Calculated properties

compound  case  method  remark  shortest bond length between an O atom of the adsorbate and an Zn atom of the surface [Å]  shortest bond length between an Si atom of the adsorbate and an O atom of the surface [Å]  shortest H-bond distance r(H···O), surface-donated [Å]  largest change in d(Si–O) from the free to the adsorbed molecule [Å]  largest change in d(C–O) from the free to the adsorbed molecule [Å]  largest change in d(C–H) from the free to the adsorbed molecule [Å]
Si(OEt)4 adsorbed on hydroxylated wurtzite ZnO(0001), with 5.6 bridging OH per nm²  coverage 0.92 per nm², intact  r²SCAN+rVV10  the slab has an unscreened polarization field; a bond of the surface opens  1.99  1.64  1.89  0.246  -0.019  0.012